Calculated properties

We ran DFT (r2SCAN) on Zr3Ni2AuAl3 (space group P-62m) and found that its position of the reflectivity dip is 620 nm and its reflectivity at the dip is 54 %.
We ran DFT (r2SCAN) on LaCu2 (space group I41/amd) and found that its position of the reflectivity dip is 410 nm and its reflectivity at the dip is 40 %.
We ran DFT (r2SCAN) on ordered Sr0.25Ca0.75Al2 (space group R3m, No. 160) and found that its position of the reflectivity dip is 530 nm and its reflectivity at the dip is 49 %.
When V5Cr (space group Cmmm, No. 65) is calculated with DFT (r2SCAN), the position of the reflectivity dip is 620 nm and the reflectivity at the dip is 53 %.
When Ba5SrZn4 (space group P4/mmm) is calculated with DFT (r2SCAN), the position of the reflectivity dip is 580 nm and the reflectivity at the dip is 57 %.
When La2Rh5GaB2 (space group P4/mbm, No. 127) is calculated with DFT (r2SCAN), the position of the reflectivity dip is 740 nm and the reflectivity at the dip is 42 %.
We ran DFT (r2SCAN) on NbV5Mo2 (space group I4/mmm, No. 139) and found that its position of the reflectivity dip is 430 nm and its reflectivity at the dip is 53 %.
When Fe (space group Fd-3m, No. 227) is calculated with DFT (r2SCAN), the position of the reflectivity dip is 430 nm and the reflectivity at the dip is 46 %.
We ran DFT (r2SCAN) on TaNi7P2 (space group I4/mmm, No. 139) and found that its position of the reflectivity dip is 510 nm and its reflectivity at the dip is 50 %.
When BaAuGa2 (space group R-3m, No. 166) is calculated with DFT (r2SCAN), the position of the reflectivity dip is 480 nm and the reflectivity at the dip is 36 %.
When Zr6BP2 (space group P-62m, No. 189) is calculated with DFT (r2SCAN), the position of the reflectivity dip is 400 nm and the reflectivity at the dip is 39 %.
We ran DFT (r2SCAN) on BaPdP (space group P2_13, No. 198) and found that its position of the reflectivity dip is 480 nm and its reflectivity at the dip is 33 %.
When NbCu2Zn (space group P4/mmm, No. 123) is calculated with DFT (r2SCAN), the position of the reflectivity dip is 560 nm and the reflectivity at the dip is 47 %.
When ordered SrSnAs0.5P0.5 (space group P4mm, No. 99) is calculated with r2SCAN+rVV10, the position of the reflectivity dip is 410 nm and the reflectivity at the dip is 29 %.
We ran DFT (r2SCAN) on Sc6MgPd5 (space group Immm, No. 71) and found that its position of the reflectivity dip is 420 nm and its reflectivity at the dip is 29 %.
When Y3PSe2 (space group Immm, No. 71) is calculated with DFT (r2SCAN), the position of the reflectivity dip is 540 nm and the reflectivity at the dip is 9 %.